the aqueous reaction Al(OH)2(H2O)-OSi(OH)3 + Cl⁻ (Al–O cleavage, Al silicate cluster model) (explicit solvation by 3 further H2O, 1 mol dm⁻³ etchant, mechanism in which the metal first coordinates the new ligand) was studied in PBE0-D3(BJ)/SMD//B3LYP-D4 (remark: this method missed its lab check; includes the metal's uptake of water; the metal may hold too few waters; forms with a further bridge, which can be much lower, were left out), where its G_rel of the reactant complex (RC) at 25 °C, with the infinitely separated reactants set to zero equals -29.2 kJ/mol, its Gibbs free energy difference ΔG at 25 °C of transition state 1 (Al-Cl formation accompanied by H transfer) with respect to the sum of the isolated reactants equals 24.9 kJ/mol, its free energy at 25 °C of the intermediate with the bond unbroken and a new non-aqua ligand on the metal centre, relative to the isolated reactants equals 15.6 kJ/mol, its ΔG of TS2 vs. separated reactants (Al–O cleavage, 25 °C) equals 32.2 kJ/mol and its ΔGPC relative to isolated reactants (T = 25 °C) equals 2.0 kJ/mol.
the cleavage of the Si–N bond of the silicon nitride cluster model Si(NH2)2F-NHSiH3 by H3PO4 in aqueous solution (1 further explicit water, etchant at 1 mol/L, associative path) was studied in ωB97M-V/SMD//B3LYP-D4 (remark: this method missed its lab check; in ωB97M-V/SMD it lies below a neighboring minimum, so is no barrier from that side), where its free energy of the H-transfer transition state TS4 relative to the isolated reactants at 25 °C equals -73.1 kJ/mol and its relative Gibbs energy of TS5 (H transfer, 25 °C, separated reactants = 0) equals -77.2 kJ/mol.
Within DFT-LDA, an antiparallel bilayer of SnS2 on GaS midway between AbbA BaC and AbbA CbA stacking (bottom-up stacking notation, uppercase anions, strained into a commensurate 1×1 cell) (remark: not checked against measurements) is found to have a total energy minus that of the AbbA BaC structure of 14.99 meV per unit cell, an interlayer gap Δz between the interfacial atomic planes of 3.064 Å and a change in electrostatic potential from the bottom vacuum to the top vacuum of -48.2 mV.
Zn on Y's site in YAl3N4 (space group Cm) (an ordered alloy) was studied in r2SCAN with HSE06 band edges (remark: the host's gap may be too narrow; this method missed its lab check), where its (+1/0) CTL above the VBM equals 0.76 eV, its donor ionization energy (+1/0) equals 2.95 eV, its acceptor ionization energy (0/-1) equals 1.39 eV and its (0/-1) CTL below the CBM equals 2.32 eV.
an isolated system of one neutral niobium atom and one neutral tin atom (lowest state identified, atoms colliding head-on, vs. initial relative kinetic energy) was studied in scalar-relativistic Hartree-Fock (remark: not checked against measurements), where its apsis of the collision at 1 eV equals 2.282 Å, its apsis of the collision at 3 eV equals 2.104 Å, its apsis of the collision at 10 eV equals 1.831 Å, its apsis of the collision at 30 eV equals 1.544 Å, its apsis of the collision at 100 eV equals 1.225 Å and its apsis of the collision at 300 eV equals 0.948 Å.
The reaction MoCp2H2 → C10H11Mo* + H* (by C-H scission; MoCp2H2 = bis(cyclopentadienyl)dihydridomolybdenum) at a full inhibitor layer of acetylacetone (enol) (bound by Hacac → C5H7O2* + ½ H2; 3.3 per nm²) on bare Mo(110) (1.54 nm² cell) was studied in r2SCAN+rVV10, where its C–H distance between the reacting atoms in the transition state equals 1.54 Å, its H–Mo distance between the reacting atoms in the transition state equals 3.14 Å and its C–Mo distance between the reacting atoms in the transition state equals 2.51 Å.
the gas-phase reaction BCl3 + H2S → BCl2(SH) + HCl was studied in ωB97M(2)//PBE0-D3(BJ) (remark: not checked against measurements), where its enthalpy change of the reaction at 298 K equals 6.6 kJ/mol.
Cu incorporated on the As sublattice in As2Se3 (space group C2/m) (4i Wyckoff site, 6 Se neighbours, mean distance 2.68 Å) was studied in r2SCAN+rVV10 with HSE06 band edges (remark: less sure for a partly filled d or f shell; this method missed its lab check), where its acceptor ionization energy (0/-1) equals 0.23 eV, its (0/-1) CTL below the CBM equals 0.84 eV, its (-1/-2) CTL above the VBM equals 0.59 eV and its (-1/-2) CTL below the CBM equals 0.47 eV.
Within r2SCAN molecular dynamics, the recoil ejection of F from the surface of hydrogen-terminated silicon (100)-(2×1) with singly capped dimer atoms, modified by adding 0.8 × 10¹⁴ cm⁻² of HF (7.33 eV F recoil perpendicular to and away from the surface, outermost site, 1 F–Si surface bond, cell area 1.18 nm², 0 K, one run) is found to have a F_restoring on F at t = 75.3 fs of 0.19 eV/Å.
Within r2SCAN meta-GGA, Fe on In's site in wurtzite InN (space group P63mc) is found to have a d_min(Fe–N), q = 0 of 1.97 Å and a distance of the Fe atom from the lattice site, charge 0 of 0.01 Å.
a stack of two identically oriented BN monolayers gliding from the Ab Bc to the Ab Ca arrangement (under 8 GPa of vertical compressive stress, atomic planes lettered upward, capitals mark anions) was studied in r2SCAN+rVV10 (remark: not checked against measurements), where its 2D elastic stiffness c11 (single layer) equals 304.7 N/m and its 2D elastic stiffness c12 (single layer) equals 64.7 N/m.
the aqueous equilibrium [GeF3]⁻ + F⁻ ⇌ [GeF4]²⁻ was studied in ωB97M-V/SMD//B3LYP-D4 with no outer waters (remark: this method missed its lab check; the method's mean absolute error on like measurements is 8.1 log units), where its log10 of the complex formation constant at 25 °C equals -2.7 and its standard Gibbs free energy change for the reaction at 25 °C equals 15.5 kJ/mol.